First-principles data

We ran PET-OMat-S (machine-learned potential) on HfZrTa2Nb2 in Cm, #8 and found that its energy of mixing ΔE_mix (reference states: HfTaNb and ZrTaNb, both in space group P3m1) is 0.302 meV/atom.